V substituting for Ti in Ti3Pt (Pm-3n) (1 in 24) was studied in hybrid DFT (HSE06), where its energy of substitution equals -0.02 eV.
Within SevenNet-l3i5 (machine-learned potential), a Cd atom occupying a Pd lattice site in ScPd$_2$Cu intermetallic (P4/mmm) (1 out of 16) is found to have an energy of substitution of 1.51 eV.
A Ti atom occupying a Nb lattice site in A15 RhNb$_3$ (1 out of 24) was studied in DFT (r2SCAN), where its energy of substitution equals -0.35 eV.
Ni substituting for Pd (site 1 of 2) in La8PtPd5 (I-4) (1 in 10) was studied in DFT (r2SCAN), where its energy of substitution equals 1.22 eV.